First-principles data

| compound | space group | system | functional | remark | result | measured |
|---|---|---|---|---|---|---|
| Ru2Rh2Cu2AlGa | P4mm | - | DFT-LDA | - | average DOS within approximately ±0.2 eV of the Fermi level 1.246 states/eV per atom | - |
| Mn<sub>2</sub>B | I4/mcm, No. 140 | - | vdW-DF-cx | - | theoretical band gap E<sub>g</sub> 0.00 eV | Mn2B (phase not stated): band gap = 0 eV (a metal, no gap) |
| Ni<sub>2</sub>Cu<sub>3</sub> | P-3m1, No. 164 | - | MACE-MPA-0 (machine-learned potential) | - | formation energy per atom 0.27 eV/atom | - |
| HfSn<sub>2</sub>S<sub>2</sub>Se<sub>4</sub> | P3m1, No. 156 | - | rev-vdW-DF2 | - | cell volume per atom 24.9 Å³/atom | - |
| Ti<sub>2</sub>InGa | P4/mmm, No. 123 | - | HSE12s | - | average DOS within approximately ±0.2 eV of the Fermi level 0.395 states/eV per atom; average band velocity magnitude at E<sub>F</sub> 6.311 10⁵ m/s | - |
| Ba4SbTe2F | I4/mmm | - | PET-MAD-S 1.6+D3(BJ) (machine-learned potential) | without LO-TO splitting | highest Γ-point phonon frequency 130 1/cm | - |
| AlGaNAs | Pmm2, No. 25 | - | vdW-DF-cx | - | average DOS within approximately ±0.4 eV of the Fermi level 0.136 states/eV per atom | - |
| Ag2HgSiO4 | I-4 | - | DFT (PBEsol) | - | average DOS within approximately ±0.2 eV of the Fermi level 0.088 states/eV per atom | - |
| V<sub>6</sub>SnPb | Pm-3, No. 200 | - | HISS | without LO-TO splitting | highest Γ-point phonon frequency 290 1/cm | - |
| Sc4TiMnPt6 | P-3m1 | - | DFT (PBEsol) | - | average DOS within approximately ±0.4 eV of the Fermi level 0.722 states/eV per atom; spin polarization around the Fermi energy -8.72 %; largest atomic spin magnetic moment 3.221 μ_B | - |
| Sn<sub>6</sub>S<sub>2</sub>PoTe<sub>3</sub> | C2/m, No. 12 | +2.25% uniaxial strain along [010] | DFT (PBEsol) | doubtful | index of refraction n for 589 nm light 3.571 | - |
| Sc<sub>6</sub>Si<sub>2</sub>BC | C2/m, No. 12 | - | PET-OMat-S (machine-learned potential) | - | formation energy per atom -0.53 eV/atom | - |